According to transition-state theory on HSE06-D3(BJ)//r2SCAN+rVV10, N,N-dimethylaniline adsorbed on amorphous Si3N4 with 4.3 NH2 and 4.3 NH per nm² (1.16 nm² cell, gas at 10 Pa) (remark: not checked against measurements; one patch of a glass that a learned potential made; the reference surface relaxed to a lower form; the slab has a lower form) has a log10 θeq of the intact molecule at 250 °C, neglecting reactions of -5.6. According to transition-state theory on optB88-vdW//r2SCAN+rVV10, pentakis(dimethylamido)tantalum adsorbed on a full inhibitor layer of bis(dimethylamino)dimethylsilane (bound by SiMe2(NMe2)2 → SiC4H12N* + C2H6N*; 1.3 per nm²) on bare W(110) (1.48 nm² cell, gas at 10 Pa) (remark: not checked against measurements; with estimated vibrations) has a log10 θeq of the intact molecule at 250 °C, neglecting reactions of -7.9. At the transition-state theory on r2SCAN+rVV10 level, H2 adsorbed on a full inhibitor layer of hexamethyldisilazane (bound by SiMe3(NHSiMe3) + H* → SiC3H9* + SiC3H11N; 2.8 per nm²) on amorphous SiO2 surface bearing 4.1 OH groups per nm² (1.45 nm² slab cell, gas phase at 10 Pa) (remark: this method missed its lab check on layers' densities and losses; one patch of a glass that a learned potential made; the slab has a lower form) shows a log10 θeq of the intact molecule at 250 °C, neglecting reactions of -6.7. According to transition-state theory on optB88-vdW//r2SCAN+rVV10, bis(ethylcyclopentadienyl)ruthenium adsorbed on a full inhibitor layer of isopropanol (bound by iPrOH → C3H7O* + ½ H2; 3.8 per nm²), less one molecule per cell, on clean (0001) surface of ruthenium (1.57 nm² slab cell, gas phase at 10 Pa) (remark: not checked against measurements; with estimated vibrations) has a log10 θeq of the intact molecule at 250 °C, neglecting reactions of -4.9. At the transition-state theory on HSE06-D3(BJ)//r2SCAN+rVV10 level, bis(ethylcyclopentadienyl)ruthenium adsorbed on a full inhibitor layer of bis(dimethylamino)dimethylsilane (bound by SiMe2(NMe2)2 + H* → SiC4H12N* + C2H7N; 1.8 per nm²) on amorphous Al2O3 with 7.2 OH per nm² (1.11 nm² cell, gas at 10 Pa) (remark: not checked against measurements; one patch of a glass that a learned potential made; the slab has a lower form; with estimated vibrations) shows a log10 θeq of the intact molecule at 250 °C, neglecting reactions of -7.8.